Simulation summary

The (10-10) face of ScZr2Zn6 intermetallic (P6/mmm, no. 191) (19.2 Å slab) was studied in DFT-HSE06 (remark: doubtful: it includes the strain energy of another functional's geometry), where its γ_surf equals 1.8 J/m².
The (010) face of silver gold sulfide Ag3AuS2 (Ibam, no. 72) (6.3 Å slab) was studied in PET-OMAD-S (machine-learned potential), where its γ_surf equals 0.2 J/m².
Within PET-OMAD-S+D3(BJ) (machine-learned potential), Hg3Se2Te(010) surface (Cc, no. 9) (6.7 Å slab) is found to have a γ_surf of 0.4 J/m².
The (100) surface of Rb2NiSb2 (Cmcm) (7.3 Å film) was studied in vdW-DF3-opt1 (remark: doubtful: it includes the strain energy of another functional's geometry), where its γ_surf equals 0.2 J/m².
The (110) surface of Sc3RuAg2 (P4/mmm) (6.9 Å film) was studied in DFT-PBEsol, where its γ_surf equals 1.5 J/m².
Within PET-OMAD-S (machine-learned potential), Ag2H2F5(100) surface (Immm, no. 71) (5.3 Å slab) is found to have a γ_surf of 0.3 J/m².
The (100) face of vanadium aluminum oxide VAlO3 (P2_1/m, no. 11) (4.9 Å slab) was studied in DFT-PBEsol (remark: not the ground state), where its γ_surf equals 1.4 J/m².
CdHg4Se4Te(100) surface (I-4m2, no. 119) (4.4 Å slab) was studied in DFT-PBEsol, where its γ_surf equals 0.2 J/m².
Within vdW-DF, BaCaCdPAs(010) surface (Cmc2_1, no. 36) (8.6 Å slab) (remark: doubtful: it includes the strain energy of another functional's geometry) is found to have a γ_surf of 0.8 J/m².
The (110) surface of Zr4CN3 (P4/mmm) (4.6 Å film) was studied in DFT-PBEsol, where its γ_surf equals 1.7 J/m².
Within BEEF-vdW, the (100) surface of Nb8Ni (I4/mmm) (4.8 Å film) (remark: doubtful: it includes the strain energy of another functional's geometry) is found to have a γ_surf of 2.6 J/m².
The (10-10) face of niobium germanide Nb10Ge7 (P-31m, no. 162) (13.4 Å slab) was studied in MACE-MPA-0 (machine-learned potential), where its γ_surf equals 1.8 J/m².